First-principles data

Compound & Symmetry & Case & Theory & Computed band gap [eV] \\
\hline
Y3AsS2 & Immm & (100) surface, 5.9 Å film & HSE06 hybrid DFT & 0.00 \\
MoPt3Pd3 & P63/m, No. 176 & (0001) facet, 4.5 Å film & r2SCAN+rVV10 & 0.00 \\
Ta2Pd3 & I4/mmm, No. 139 & (110) facet, 4.0 Å film & HSE06 hybrid DFT & 0.00 \\
InSiS3 & P-31m & sheet, 2 layers & HSE12s & 2.72 \\